When hcp Nb (space group P63/mmc) is calculated with DFT (PBE) (remark: without LO-TO splitting), the highest zone-center phonon is 238 cm-1.